First-principles data

Compound	Case	Functional	Remark	¹⁷O C_Q [MHz]
non-crystalline InGaZnO4 formed by cooling at 270 kelvin per picosecond	O atom (bonded to 1 In and 2 Ga at 1.86 to 2.14 Å), pristine structure from quench run 2	LAK on r²SCAN geometries	such values missed their lab check; a learned potential made the glass	4.90